Task: estimate the kinetic Monte Carlo on the mean of r²SCAN and BEEF-vdW result for O_ads on Ir(111) covered with one monolayer of Pt and then dosed with 300 L of O₂ at 600 K.
Answer: O* coverage 0.00 ML

Task: estimate the PET-MAD (a learned potential) result for a (10-13) grain boundary in Ru with S in hole 1.
Answer: GB segregation energy E_seg per defect -0.274 eV and excess volume V_ex 0.461 angstrom

Q: What does PET-MAD (a learned potential) give for the C jump along CH₂–Si(IV)–CH₂, with CH₂ substituted for O, in model D of the SiO₂/Si(110) interface (around site 25, Si–O–Si bond angles 141° and 127°)?
A: The reaction energy of the hop is 0.853 eV and the E_m is 3.98 eV.

Task: estimate the PET-MAD (a learned potential) result for the Mo Σ5(310) GB with O and C interstitials at sites 1 and 2, respectively, and O substituting for Mo at the small-volume site.
Answer: GB segregation energy E_seg per defect -2.06 eV and excess volume V_ex 1.08 angstrom

Task: estimate the r²SCAN (CP2K, on a learned potential's structure, spin orbit: False) result for Sb hopping along Si⁰-Si¹⁺-O at a Si(111)/SiO2 interface, model A (entry 40: Si-Si 2.33 Å, Si-O-Si 140°) at +5.0% strain.
Answer: reaction energy of the hop 1.38 eV and E_m 1.85 eV

Task: estimate the PET-MAD (a learned potential) result for B hopping along Si¹⁺-Si¹⁺-N(for O) at a Si(110)/SiO2 interface, model A (entry 29: Si-Si 2.38 Å, Si-O-Si 143°).
Answer: reaction energy of the hop -0.105 eV and E_m 0.849 eV

Q: What does PET-MAD (a learned potential) give for O2 on a monolayer of V on Pt(111), with oxygen at 3/8 ML, away from the pair?
A: The energy barrier for O₂ dissociation is 0.00 eV and the energy of dissociative adsorption of O₂ is -12.0 eV.

Q: What does CCSD(T) (Psi4, jul-cc-pV(D+d)Z) give for the insertion of GaH into H3Sn-OH?
A: The ΔE‡_ins is -23.38 kJ/mol and the reaction energy E_rxn is -146.06 kJ/mol.

Q: What does r²SCAN (VASP) give for the scandium (0001) surface with adsorbed O atoms?
A: The adsorption energy of atomic oxygen at 1/4 monolayer coverage is -6.76 eV, the ΔE_ads(O, 1/4 → 1/2 ML) is -6.72 eV and the differential adsorption energy of oxygen on going from 1/2 to 1 monolayer is -6.70 eV.

Task: estimate the HSE06 with spin–orbit coupling result for wide model 1 of the a-Ti₀.₅₀Si₀.₅₀/Si interface with P_Si in plane 3 (site 1, 4 Si in the first shell).
Answer: segregation energy E_seg from the bulk -0.501 eV and change in electron barrier height (ΔΦ_B,n) -0.150 eV

Task: estimate the a tunnelling model on HSE06 with spin–orbit coupling result for Sn_i in the a-Ti₀.₅₀Si₀.₅₀ layer of a contact to Si (site 2, coordination 1 Ti + 6 Si, sample 4).
Answer: log base 10 of the area-specific contact resistance in Ω cm² -9.10

Q: What does PET-MAD (a learned potential) give for O* on +9%-strained Ru_ML/Pd/Ru(0001)?
A: The adsorption energy of atomic oxygen at 1/4 monolayer coverage is -4.97 eV, the ΔE_ads(O, 1/4 → 1/2 ML) is -3.88 eV, the differential adsorption energy of oxygen on going from 1/2 to 1 monolayer is -3.19 eV and the out-of-plane O vibration frequency at 1/4 monolayer is 342 1/cm.

Task: estimate the OrbMol (a learned potential, on PBE0 structures) result for the insertion of SiHI into H3Si-Br.
Answer: binding energy (BE) of the intermediate complex 30.92 kJ/mol and ΔE‡_ins 4.04 kJ/mol

Task: estimate the r2SCAN result for B_Si at the a-Ti₀.₅₀(Si,Ge)0.50/Si₀.₅Ge₀.₅ contact (wide sample 6, layer 3, site 3, nearest neighbors: 4 Si).
Answer: dopant-induced volume change -16.7 Å3, energy left over after taking out the dopant atom 0.00069 eV and residual volume change after dopant removal (absolute value) 1.1 Å3

Task: estimate the r²SCAN (VASP, on a learned potential's structure) result for P hopping along Si¹⁺-O-Sn(for Si⁴⁺) at a Si(110)/SiO2 interface, model A (across 34: Si-O-Si 164°) at +0.7% strain.
Answer: ΔE_f referenced to the same atom in the Si crystal 2.71 eV and reaction energy of the hop -0.615 eV

Q: What does HSE06 (CP2K, on relaxed structures, mesh: 1) give for the interfacial S diffusion step in Si(001)/SiO₂ (model B, entry 30, path Si⁰→Si²⁺→O, r(Si-Si) = 2.37 Å, θ(Si-O-Si) = 143°, strain = +1.0%)?
A: The reaction energy of the hop is 2.47 eV and the E_m is 3.66 eV.

Q: What does PET-MAD (a learned potential) give for a Σ19(331) grain boundary in Rh with H in hole 2 and P for its tight atom?
A: The GB segregation energy E_seg per defect is -0.408 eV and the excess volume V_ex is 1.22 angstrom.

Q: What does PET-MAD (a learned potential) give for Si hopping along Si³⁺-O-Si³⁺ at a Si(110)/SiO2 interface, model C (across 36: Si-O-Si 158°) at -4.0% strain?
A: The ΔE_f referenced to the same atom in the Si crystal is 4.30 eV and the E_m is 0.987 eV.

Q: What does PET-MAD (a learned potential) give for the Be jump along Si(0)-Si(2+)-O in model A of the SiO₂/Si(001) interface (entry 30, with Si-Si bond length 2.39 Å and Si-O-Si bond angle 141°)?
A: The reaction energy of the hop is -0.611 eV and the E_m is 0.363 eV.

Q: What does LDA (SIESTA, on a learned potential's structure, single-ζ) give for a Σ17(334) grain boundary in Mo with S at interstitial sites 1 and 3?
A: The specific resistance is 1.184 fΩ m².

Task: estimate the PET-MAD (a learned potential) result for O₂ on 1/2 ML O/Ru(0001).
Answer: energy barrier for O₂ dissociation 0.00 eV and energy of dissociative adsorption of O₂ -5.20 eV

Q: What does r²SCAN (our DFT code) give for O2 on Pd(111), with oxygen at 1/4 ML?
A: The energy barrier for O₂ dissociation is 0.56 eV, the energy of dissociative adsorption of O₂ is -1.34 eV and the Φ before O₂ adsorption is 5.79 eV.

Q: What does RPA (VASP) give for O on Ni(111) under +4% strain?
A: The adsorption energy of atomic oxygen at 1/4 monolayer coverage is -2.37 eV and the ΔE_ads(O, 1/4 → 1/2 ML) is -1.57 eV.

Task: estimate the a tunnelling model on r²SCAN (VASP, relaxed, force limit: 0.01, spin orbit: False) result for In replacing Si in atomic layer 3 of the interface between amorphous Ti₀.₅₀(Si,Ge)0.50 and Si₀.₅Ge₀.₅ (site 1, coordinated to 2 Ge and 2 Si, wide sample 1).
Answer: log base 10 of the area-specific contact resistance in Ω cm² -9.27